First-principles data

We ran r2SCAN + Landauer transport on the Σ19 (116)[1-10] symmetric tilt grain boundary in fcc Al (remark: this method missed its lab check; a lower structure may exist) and found that its area-specific resistance is 0.342 fΩ m², its average electron reflection coefficient is 33.3 % and its specific Landauer conductance (per unit area) is 0.9717 ×10¹⁵ S/m².
When an O interstitial defect (Oᵢ) in hexagonal titanium diboride (TiB₂) [P6/mmm, #191] (1 bar O₂ atmosphere, in the absence of compound formation) is calculated with PBEsol on rescaled r2SCAN geometries (remark: not checked against measurements), the log10 of the equilibrium concentration of dissolved O in atoms per host atom at 100 °C is -37.6, the log10 of the equilibrium concentration of dissolved O in atoms per host atom at 400 °C is -23.1 and the log10 of the equilibrium concentration of dissolved O in atoms per host atom at 800 °C is -16.3.
When Ta on Al's site in ScAl7N8 [Cm] (an ordered alloy, on the 2a site with 4 N neighbours at a mean 1.91 Å) is calculated with DD-RSH-CAM, the free-to-bound emission linewidth at 300 K (hole capture in charge state +1) is 0.65 eV.
When the reaction GeH4(g) → GeH3* + H* (dissociative adsorption) at the two atoms of one dimer (bare Si and bare Si) on clean, fully strained Si₀.₂₅Ge₀.₇₅(001)-2×1, lattice-matched in plane to Si (strain −3.0%) (A = 2.36 nm² per surface cell) is calculated with r2SCAN+rVV10 (remark: not checked against measurements; one random arrangement of the alloy), the ΔE_ads before reaction (negative if bound) is -0.42 eV and the product energy referenced to the separated reactants, at the energetically preferred site found is -2.32 eV.
When one Rh atom on a substrate-free 1H-WS₂ single layer with an isolated S vacancy in the upper atomic plane of S (as adsorbed, incident from above, supercell with 80 atoms in the sheet) is calculated with HSE06+rVV10 on r2SCAN+rVV10 geometries, the highest occupied eigenvalue aligned to the electrostatic vacuum potential on the atom's side is -6.01 eV and the LUMO energy relative to the vacuum level on the atom's side is -4.30 eV.
We ran B2GP-PLYP-D3(BJ)//ωB97X-D3(BJ) on the gas-phase dissociative electron attachment e⁻ + PH2(iPr) → PH2 + iPr⁻ (remark: not checked against measurements) and found that its reaction threshold energy from thermochemistry at 0 K is 3.09 eV.
We ran LAK on r2SCAN geometries on an O atom (bonded to 1 Ga and 3 Zn at 1.84 to 2.03 Å) in amorphous InGaZnO4 of low density (5.24 g/cm³) (defect-free, quenched sample 5) (remark: such values missed their lab check; a learned potential made the glass) and found that its oxygen-17 quadrupolar coupling C_Q is 2.25 MHz.
We ran PBEsol ΔSCF on r2SCAN geometries on a Mg atom occupying a Ti lattice site (MgTi) in anatase titanium dioxide [I4₁/amd, #141] (charge 0, atom: O with 1 O at 1.51 Å and 2 Ti at 1.96 to 2.03 Å, 2.5 Å from the defect) (remark: such values missed their lab check; metastable, as the same atoms form a lower defect; less sure, as charge may have moved towards the hole) and found that its binding-energy shift of the O 1s photoemission peak from its position in the defect-free material is 2.35 eV.
When Hf(NMe2)4 adsorbed on fluorinated wurtzite ZnO(10-10), with 11.9 F per nm² (molecularly adsorbed at 0.50 per nm²) is calculated with r2SCAN+rVV10 (remark: the surface is metastable, as it has a lower form; a bond of the surface opens), the total Bader charge summed over the adsorbate atoms, net of nuclear charge is 0.42 e and the change in vacuum level on adsorption is -1.43 eV.
When an O atom (bonded to 3 In and 1 Ga; 2.60 Å from the defect) at an O vacancy holding one H (charge -1; as H on metal; the missing O was bonded to 2 In and 1 Ga; nearest metals In at 1.9 Å, Ga at 2.1 Å, In at 2.3 Å, Zn at 2.7 Å and Zn at 3.2 Å) in non-crystalline In–Ga–Zn oxide with [In]:[Ga]:[Zn] = 2:1:1 is calculated with HSE06 on r2SCAN geometries (remark: such values missed their lab check; a learned potential made the glass; it may ionize in a larger cell; metals trap two of the electrons, and in HSE06 such forms are almost never as stable as charge +1), the oxygen-17 quadrupolar coupling C_Q is -3.91 MHz.
We ran DFT-HSE06 on wurtzite GaN alloyed with La at 41.7% of the cation sites (fully relaxed, single Ga₂₈La₂₀N₄₈ SQS) (remark: not checked against measurements) and found that its lattice parameter a is 3.572 Å and its lattice constant c is 5.535 Å.
When an O atom (bonded to 4 In; 3.68 Å from the defect) at an O vacancy (charge +2; the missing O was bonded to 4 In; nearest metals In at 2.0 Å, In at 2.4 Å, In at 2.5 Å, In at 2.7 Å and In at 3.2 Å) in amorphous In₂O₃ (a-In₂O₃) is calculated with DFT-r2SCAN (remark: not checked against measurements; a learned potential made the glass; includes a lasting rearrangement of the glass; without the cell's charged background, about 0.2 eV higher per unit of positive charge; with the core hole its sign may differ), the initial-state oxygen 1s core-electron binding energy minus its mean value in the film without defects is -0.33 eV and the initial-state O 1s core-level binding energy shift relative to the same atom in the defect-free structure is -0.18 eV.
We ran PBE0-D3(BJ) on gaseous SiMe3(CH2Ph) and found that its dipole moment of the molecule, μ is 0.72 D, its E(HOMO) is -6.58 eV, its calculated HOMO-LUMO separation is 6.32 eV, its vibrational zero-point energy is 603.3 kJ/mol, its standard-state entropy at 298 K is 466 J/(mol K) and its harmonic wavenumber of the strongest infrared band is 872 1/cm.
We ran r2SCAN on r2SCAN+rVV10 geometries on reacted F2 (split into 2 × F (on Mo)) on (110) surface of molybdenum with a 2×1 superstructure of oxygen in threefold hollows at half-monolayer coverage (0.89 nm⁻² coverage) (remark: other products may be lower) and found that its Φ (with adsorbate) is 5.42 eV.
When Al diffusion via vacancies in tetragonal dititanium nitride (Ti₂N) [P4₂/mnm, #136] (on the Ti sublattice, in a pair with one Ti vacancy) is calculated with DFT-r2SCAN (remark: this method missed its lab check), the Q at fixed vacancy concentration is 2.11 eV.
When CH₃C(CH₂)NC(CH₃)NC(CH₂)CH₂_ad → CH₂C(CH₂)NC(CH₃)NC(CH₂)CH₂_ad + H_ad on δ-Ni₂Si (100) (Ni-terminated, axes b < a < c) is calculated with harmonic transition-state theory on optB88-vdW//rev-vdW-DF2 (remark: the same calculation in rev-vdW-DF2 missed its lab check on barriers), the 200 °C forward rate constant, log10(k/s⁻¹) is 5.2, the 300 °C forward rate constant, log10(k/s⁻¹) is 6.5, the 400 °C forward rate constant, log10(k/s⁻¹) is 7.4 and the common logarithm of the rate constant of the back reaction in s⁻¹ per site, at 300 °C and unit coverages is 8.6.